With PBEsol with a finer k-mesh on r²SCAN+rVV10 geometries, we obtain for the W/o-Hf0.5Zr0.5O2/W stack in short circuit ((001)-oriented Pca2_1 film, (110)-oriented metal) (6 cation layers thick, ordered alloy, bcc W strained to match the film, abrupt interfaces, single domain, polarization referenced to cubic fluorite) (remark: the same calculation in r2SCAN+rVV10 missed its lab check; the film is so thin that its interfaces distort its middle; includes any change in the interface's bonding) a change in the electron barrier on polarization switching (pointing away from the electrode minus toward it) of -0.22 eV.